DFT results

formula	symmetry	case	functional	result
h-BN	P63/mmc	O on N's site next to O on N's site, at the measured lattice, charge +1, spin 1/2, about Cs symmetry	PBEsol on HSE06 geometries	total spin population on the B atoms 0.79 electrons; total spin population on the N atoms 0.11 electrons; total spin population on the O atoms 0.10 electrons
Si2N2O	Cmc21	B on Si's site next to N on O's site, charge +1, spin 1/2, about C1 symmetry	r2SCAN on HSE06 geometries	total spin population on the B atoms 0.00 electrons; total spin population on the N atoms 0.95 electrons; total spin population on the O atoms 0.01 electrons; total spin population on the Si atoms 0.04 electrons
rock-salt magnesium oxide	-	Ti substituting for Mg paired with B substituting for Mg (Ti_Mg–B_Mg), +1 charge state, S = 1, near-C1 symmetry	DD-PBE0 on HSE06 geometries	total spin population on the B atoms 0.01 electrons; total spin population on the Mg atoms 0.07 electrons; total spin population on the O atoms 0.25 electrons; total spin population on the Ti atoms 1.68 electrons
4H-silicon carbide	-	Cl substituting for C paired with B substituting for Si (Cl_C–B_Si), 4H, charge state +1, S = 1/2, hexagonal C and quasi-cubic Si sites, approximately C1 symmetry	r2SCAN on HSE06 geometries	total spin population on the B atoms 0.02 electrons; total spin population on the C atoms 0.27 electrons; total spin population on the Cl atoms 0.02 electrons; total spin population on the Si atoms 0.69 electrons